Calculated properties

formula; space group; method; remark; highest-frequency Γ mode without LO–TO splitting [cm-1]
Sc5SeP4; R-3m; GGA-PBEsol; without LO-TO splitting; 350
BaCo2Ga5; Immm; SevenNet-l3i5 (machine-learned potential); without LO-TO splitting; 290
Fe7Ga; I4/mmm; GGA-PBEsol; without LO-TO splitting; 301
Sn9Si2C; P3m1; GFN1-xTB (tight binding); without LO-TO splitting; 572
CaLaNi2Si4; Amm2; PET-OMat-S (machine-learned potential); without LO-TO splitting; 384
TiWCo9Cu; R3m; GGA-PBEsol; without LO-TO splitting; 292
Ba2In3GaO8; P3; MACE-MPA-0+D3(BJ) (machine-learned potential); without LO-TO splitting; 808
NiZnSi6N6; Fm-3m; PET-OMat-S (machine-learned potential); without LO-TO splitting; 1239
Mn4OsGe; Cmmm; GGA-PBEsol; "doubtful; without LO-TO splitting"; 280
Ti4InSnC2; P-6m2; GGA-PBEsol; without LO-TO splitting; 639
CaRhAs; P42/mmc; SevenNet-l3i5 (machine-learned potential); without LO-TO splitting; 376
MgCrFe2B4; Pmmm; SevenNet-0 (machine-learned potential); without LO-TO splitting; 948